Crystal	Symmetry	Method	Result
Zr4AlC2	Cmcm	DFT-r2SCAN	percentage of the positive CTE contribution offset by negative-Grüneisen modes at 300 K (r2SCAN) 0.00 %; fully quasi-harmonic mean linear thermal expansivity at T = 300 K computed with r2SCAN 6.4 ppm/K
CoNiSi	Pnma	DFT-r2SCAN	percentage of the positive CTE contribution offset by negative-Grüneisen modes at 300 K (r2SCAN) 0.00 %; fully quasi-harmonic mean linear thermal expansivity at T = 300 K computed with r2SCAN 10.9 ppm/K; thermally induced film stress on silicon per unit temperature difference (from the r2SCAN expansion coefficient) 2.73 MPa/K